Q: What does vdW-DF2 give for atomic F/Re(0001), clean surface (coverage of 0.95 × 10¹⁴ cm⁻²)?
A: The shortest bond from adsorbate F to surface Re is 2.29 Å.